When the Ti-Ag-Al compound Ti2AgAl3 in P3m1 is calculated with LDA, the computed band gap is 0.00 eV.